Calculated properties

Crystal & Space group & Method & Result \\
\hline
monoclinic C$_6$H$_5$N$_3$OS & P2$_1$ & r²SCAN+rVV10 & mean Bader basin volume (C) 8.3 Å³; mean Bader basin volume (H) 5.7 Å³; mean Bader basin volume (O) 17.6 Å³; mean Bader basin volume (N) 14.6 Å³; mean Bader basin volume (S) 20.6 Å³ \\
cubic BaSrZrNbO$_6$ & F$\bar{4}$3m & DFT (r2SCAN) & mean Bader basin volume (Ba) 21.7 Å³; mean Bader basin volume (Sr) 17.4 Å³; mean Bader basin volume (Zr) 10.1 Å³; mean Bader basin volume (Nb) 9.5 Å³; mean Bader basin volume (O) 13.6 Å³ \\
monoclinic Ca$_3$ZnCoO$_6$ & C2/c & r²SCAN+U & mean Bader basin volume (Ca) 11.2 Å³; mean Bader basin volume (Zn) 9.9 Å³; mean Bader basin volume (Co) 6.5 Å³; mean Bader basin volume (O) 12.5 Å³ \\
monoclinic Fe$_2$AsI$_8$ & Cm & r²SCAN+U+rVV10 & mean Bader basin volume (Fe) 14.9 Å³; mean Bader basin volume (As) 18.8 Å³; mean Bader basin volume (I) 46.5 Å³ \\
orthorhombic MgZrNi & Cmcm & DFT (r2SCAN) & mean Bader basin volume (Mg) 16.5 Å³; mean Bader basin volume (Zr) 17.4 Å³; mean Bader basin volume (Ni) 21.6 Å³ \\
trigonal SrSn$_2$P$_2$ & P$\bar{3}$m1 & r²SCAN+rVV10 & mean Bader basin volume (Sr) 18.9 Å³; mean Bader basin volume (Sn) 28.9 Å³; mean Bader basin volume (P) 29.8 Å³ \\
Rb3AlSb2 & Ibam & r²SCAN+rVV10 & mean Bader basin volume (Rb) 33.4 Å³; mean Bader basin volume (Al) 11.8 Å³; mean Bader basin volume (Sb) 61.9 Å³ \\
monoclinic C$_{30}$H$_{18}$F$_{12}$N$_6$P$_2$RhS$_6$ & C2/m & r²SCAN+rVV10 & mean Bader basin volume (Rh) 13.2 Å³; mean Bader basin volume (C) 9.9 Å³; mean Bader basin volume (P) 2.2 Å³; mean Bader basin volume (N) 11.1 Å³; mean Bader basin volume (H) 5.9 Å³; mean Bader basin volume (S) 23.9 Å³ \\
rhombohedral Y$_2$Au$_3$Sn$_2$ & R$\bar{3}$m & DFT (r2SCAN) & mean Bader basin volume (Y) 15.7 Å³; mean Bader basin volume (Au) 26.2 Å³; mean Bader basin volume (Sn) 23.5 Å³ \\
tetragonal Rb$_5$PtO$_2$Se & P4/mmm & r²SCAN+rVV10 & mean Bader basin volume (Rb) 28.6 Å³; mean Bader basin volume (Pt) 39.9 Å³; mean Bader basin volume (O) 15.2 Å³; mean Bader basin volume (Se) 53.6 Å³ \\
cubic Dy$_3$Ni$_6$Ga$_2$ & Im$\bar{3}$m & DFT (r2SCAN) & mean Bader basin volume (Dy) 17.9 Å³; mean Bader basin volume (Ni) 14.0 Å³; mean Bader basin volume (Ga) 16.7 Å³ \\
tetragonal MnPd$_3$Zn$_2$ & P4/mmm & DFT (r2SCAN) & mean Bader basin volume (Mn) 11.5 Å³; mean Bader basin volume (Pd) 17.1 Å³; mean Bader basin volume (Zn) 11.2 Å³ \\
monoclinic LiAcTeO$_5$ & C2/c & DFT (r2SCAN) & mean Bader basin volume (Li) 3.1 Å³; mean Bader basin volume (Ac) 21.6 Å³; mean Bader basin volume (Te) 8.3 Å³; mean Bader basin volume (O) 14.7 Å³ \\
monoclinic V$_3$Mo$_2$Cr$_2$ & C2/m & DFT (r2SCAN) & mean Bader basin volume (V) 11.2 Å³; mean Bader basin volume (Mo) 17.6 Å³; mean Bader basin volume (Cr) 13.1 Å³ \\
orthorhombic chromium oxybromide & Pmmn & r²SCAN+U+rVV10 & mean Bader basin volume (Cr) 8.6 Å³; mean Bader basin volume (O) 11.9 Å³; mean Bader basin volume (Br) 31.7 Å³ \\
NaSc4F12 & I4/mmm & DFT (r2SCAN) & mean Bader basin volume (Na) 8.5 Å³; mean Bader basin volume (Sc) 8.8 Å³; mean Bader basin volume (F) 16.2 Å³ \\
hexagonal Ba$_5$Ru$_2$O$_9$Cl$_2$ & P6$_3$/mmc & DFT (r2SCAN) & mean Bader basin volume (Ba) 24.7 Å³; mean Bader basin volume (Ru) 9.9 Å³; mean Bader basin volume (O) 14.0 Å³; mean Bader basin volume (Cl) 37.6 Å³ \\
La2CuTiS5 & Cmc21 & DFT (r2SCAN) & mean Bader basin volume (La) 20.2 Å³; mean Bader basin volume (Cu) 12.4 Å³; mean Bader basin volume (Ti) 10.2 Å³; mean Bader basin volume (S) 24.5 Å³ \\
monoclinic Sc$_4$CN & P2/m & DFT (r2SCAN) & mean Bader basin volume (Sc) 16.3 Å³; mean Bader basin volume (C) 18.8 Å³; mean Bader basin volume (N) 15.4 Å³ \\
triclinic C$_{18}$H$_{14}$N$_4$O$_2$ & P$\bar{1}$ & r²SCAN+rVV10 & mean Bader basin volume (C) 9.4 Å³; mean Bader basin volume (H) 5.3 Å³; mean Bader basin volume (O) 17.2 Å³; mean Bader basin volume (N) 15.5 Å³ \\
tetragonal Y$_2$Cu$_4$P$_5$ & I4/mmm & DFT (r2SCAN) & mean Bader basin volume (Y) 14.3 Å³; mean Bader basin volume (Cu) 11.7 Å³; mean Bader basin volume (P) 20.1 Å³ \\
CaLa2Pt & Cmcm & DFT (r2SCAN) & mean Bader basin volume (Ca) 18.3 Å³; mean Bader basin volume (La) 34.8 Å³; mean Bader basin volume (Pt) 38.0 Å³ \\
TlEuBr3 & Cmcm & r²SCAN+rVV10 & mean Bader basin volume (Tl) 31.5 Å³; mean Bader basin volume (Eu) 20.9 Å³; mean Bader basin volume (Br) 39.0 Å³ \\
tetragonal Sr$_2$Pt$_3$AuSi$_4$ & P$\bar{4}$m2 & DFT (r2SCAN) & mean Bader basin volume (Sr) 16.8 Å³; mean Bader basin volume (Pt) 25.0 Å³; mean Bader basin volume (Au) 22.5 Å³; mean Bader basin volume (Si) 13.9 Å³ \\
cubic VWMoRu & F$\bar{4}$3m & DFT (r2SCAN) & mean Bader basin volume (V) 9.8 Å³; mean Bader basin volume (W) 15.7 Å³; mean Bader basin volume (Mo) 15.6 Å³; mean Bader basin volume (Ru) 17.4 Å³ \\
monoclinic Cu$_3$S$_2$F$_2$ & P2$_1$/c & DFT (r2SCAN) & mean Bader basin volume (Cu) 12.2 Å³; mean Bader basin volume (S) 22.4 Å³; mean Bader basin volume (F) 13.5 Å³ \\
rhombohedral Y$_8$NiTe$_4$Se$_3$ & R$\bar{3}$m & r²SCAN+rVV10 & mean Bader basin volume (Y) 16.7 Å³; mean Bader basin volume (Ni) 31.4 Å³; mean Bader basin volume (Te) 40.0 Å³; mean Bader basin volume (Se) 32.4 Å³ \\
trigonal hafnium tungstate & P$\bar{3}$m1 & r²SCAN+rVV10 & mean Bader basin volume (Hf) 10.0 Å³; mean Bader basin volume (W) 11.4 Å³; mean Bader basin volume (O) 17.0 Å³ \\
hexagonal La$_5$InSn$_3$ & P6$_3$/mcm & DFT (r2SCAN) & mean Bader basin volume (La) 26.6 Å³; mean Bader basin volume (In) 31.3 Å³; mean Bader basin volume (Sn) 41.8 Å³ \\
cubic EuPt$_4$Ag & F$\bar{4}$3m & DFT (r2SCAN) & mean Bader basin volume (Eu) 16.6 Å³; mean Bader basin volume (Pt) 18.7 Å³; mean Bader basin volume (Ag) 17.7 Å³ \\
monoclinic Pt$_2$Bi & C2/m & DFT (r2SCAN) & mean Bader basin volume (Pt) 19.1 Å³; mean Bader basin volume (Bi) 24.7 Å³ \\
Cd5(BO3)3Cl & Cm & DFT (r2SCAN) & mean Bader basin volume (Cd) 14.5 Å³; mean Bader basin volume (B) 1.6 Å³; mean Bader basin volume (O) 14.0 Å³; mean Bader basin volume (Cl) 23.3 Å³ \\